First-principles data

| Formula | Symmetry | Case | Method | Remark | f component of the site's PAW-sphere spin magnetisation [electrons] |
|---|---|---|---|---|---|
| diamond cubic Si | Fd-3m | defect pair of a substitutional antimony atom and a substitutional gold atom, charge +1, spin 1/2, about Cs symmetry, nucleus: Sb with 3 Si at 2.53 to 2.54 Å and 1 Au at 2.61 Å, part of the defect, 4.08 Å from the atom with the most spin | DFT-HSE06 | the ground state is unsure | 0.001 |